Computed values

At the PBEsol ΔSCF on r2SCAN+rVV10 geometries level, a surface W atom (bonded to 10 W, and to O and Cu of the adsorbate; level with the adsorbate-free surface's top heavy atom) beside the adsorbed product of the step Cu(acac)2 → Cu(acac)* + acac* on clean W(110) (at a coverage of 0.88/nm²) (remark: its lab check passed, but had no case like this; the product may have lower forms) shows a core-level W 4f7/2 binding energy (from the Fermi level, calibrated to one measured line) of 31.35 eV and a core-level W 4f7/2 binding-energy shift (relative to the substrate's own line) of -0.04 eV.